With rev-vdW-DF2//r2SCAN+rVV10, we obtain for the reaction O-H* + Hf(MeCp)2Me(OMe) → O-Hf(MeCp)2Me* + MeOH (Hf(MeCp)2Me(OMe) = methoxo(methyl)bis(methylcyclopentadienyl)hafnium) at a full inhibitor layer of (dimethylamino)trimethylsilane (bound by SiMe3(NMe2) + H* → SiC3H9* + C2H7N; 2.8 per nm²) on amorphous SiO2 surface with an OH density of 4.1 nm⁻² (in-plane cell area 1.45 nm²) (remark: not checked against measurements; a higher saddle may lie on the way; one patch of a glass that a learned potential made; the slab has a lower form) a transition-state energy (relative to the separated reactants) of 2.61 eV, an activation barrier (from the adsorbed state) of 3.24 eV and a shift of the transition-state energy by the inhibitor (inhibited less uninhibited surface, each at its best site) of 3.34 eV.